DFT results

[r2SCAN+U+rVV10] Cl2CrO2Sc [Pmm2]: hole mass along the b-axis = 0.50 m_0, hole effective mass along [100] = 4.5 m_0
[DFT-r2SCAN] Pd5Si [Cmcm]: formation enthalpy = -0.34 eV atom⁻¹
[DFT-r2SCAN] Ga4In2Sr3 [C2/m]: C11 = 69.2 GPa, C12 = 22.2 GPa, C13 = 26.5 GPa, C22 = 103 GPa, C23 = 23.8 GPa, C33 = 79.2 GPa
[DFT-r2SCAN] F6HgSb [P4_2/mcm]: magnitude of the spin contribution to the mercury magnetic moment in the presence of SOC = 0.28 μB
[DFT-HSE06] Ni2PdS4 [Fd-3m]: size of the largest magnetic moment inside any nickel atomic sphere = 0.84 μB, size of the largest magnetic moment inside any palladium atomic sphere = 0.55 μB, size of the largest magnetic moment inside any sulfur atomic sphere = 0.16 μB
[DFT-r2SCAN] Rb2Na(CO3)2 [R-3m]: average QTAIM atomic volume of Rb = 24.1 Å³, average QTAIM atomic volume of Na = 8.4 Å³, average QTAIM atomic volume of C = 3.1 Å³, average QTAIM atomic volume of O = 16.4 Å³
[r2SCAN+rVV10] FrGdTe2 [R-3m]: occupied Te 5p band center relative to the valence band maximum = -1.50 eV
[DFT-r2SCAN] Ca2FeNi3Ge4 [P-4m2]: V/N = 16.3 A^3/atom